DFT results

DFT (PBE) run on MgCuZnO₃ [P3m1] finished: net magnetization = 0.08 μB per atom
DFT (PBE) run on SnO₂ [C2/m] finished: mass density = 5.734 g/cm³, mean nearest-neighbour (NN) spacing = 2.015 Å, a-axis lattice constant = 13.22 Å, b lattice parameter = 4.024 Å, unit cell dimension c = 6.877 Å, β angle of the conventional unit cell = 107.4 ° [experiment: SnO2 (P42/mnm): density = 6.99 g/cm³]
r2SCAN+D3(BJ)-ATM run on Se [P3₁21] (remark: doubtful: it relaxed to a cell whose proportions differ from the given one's by over 8%) finished: second-order elastic constant C13 = 18.52 GPa, second-order elastic constant C33 = 87.17 GPa, second-order elastic constant C44 = 19.88 GPa, νH = 0.267 [experiment: C13 = 26.2 GPa (hexagonal, single crystal, 300 K), C33 = 74.1 GPa (hexagonal, single crystal, 300 K), C44 = 14.9 GPa (hexagonal, single crystal, 300 K), Poisson's ratio = 0.27]
DFT (PBEsol) run on In₂GaAlAs₃P [Cm], (001) in-plane biaxial strain of +1.2% finished: effective mass of electrons = 0.03 mₑ
PET-OMat-S (machine-learned potential) run on Pt3Co5Si8 [Cm] finished: enthalpy of formation = -0.59 eV/atom
DFT (PBE) run on ilmenite MgSnO₃ finished: calculated direct gap Eg,dir = 3.006 eV
DFT (PBE) run on Co₃Ag [Pmmm], (001) in-plane biaxial strain of -1.5% finished: density of electronic states g(E) within roughly 0.2 eV on either side of the Fermi level = 1.093 states/eV per atom, mean Fermi speed = 2.694 10⁵ m/s, spin polarization near the Fermi level = -72.05 %, maximum spin magnetic moment on a single atom = 1.698 Bohr magnetons
PBE+D3(BJ) run on BaZnAsI [Pmm2] finished: volume = 37.9 Å3/atom
PET-OMat-S (machine-learned potential) run on hcp Ag [P6₃/mmc], (101̄0) in-plane biaxial strain of -1.2% finished: lowest zone-center optical phonon frequency (negative if imaginary) = 58.79 cm-1
DFT (r2SCAN) run on 15R-SiC finished: calculated direct gap Eg,dir = 3.693 eV [experiment: SiC (cubic, F-43m): smallest direct gap = 6.0 eV (300 K)]
SevenNet-0 (machine-learned potential) run on ordered Sc₀.₅In₀.₅N [P4/mmm], pressure: 3 GPa (remark: without LO-TO splitting) finished: highest Γ-point phonon frequency = 455 cm-1
MACE-MPA-0 (machine-learned potential) run on sillimanite (Al2SiO5) [Pnma], +1.6% biaxial strain in the (100) plane finished: energy relative to the unstrained structure = 5.062 meV/atom, mean in-plane stress (negative in compression) = 4.658 GPa
DFT (PBEsol) run on Bi₂ZrWO₈ [C2], biaxially strained by +2.4% in the (010) plane, cell otherwise fixed finished: calculated direct gap Eg,dir = 2.285 eV
PBE+D3(BJ) run on MoSTe [R3m] finished: mass density = 7.059 g/cm³, mean nearest-neighbour (NN) spacing = 2.513 Å, a-axis lattice constant = 3.320 Å, unit cell dimension c = 18.90 Å, mean bond length between the Mo site and its 6 nearest neighbours = 2.562 Å
optB88-vdW run on ordered CuI₀.₂₅Cl₀.₇₅ [P4̄3m], (111) in-plane biaxial strain of -3% finished: volume = 21.1 Å3/atom
MACE-MPA-0 (machine-learned potential) run on La₃YO₄Cl₄ [I4mm] finished: volume = 19.1 Å3/atom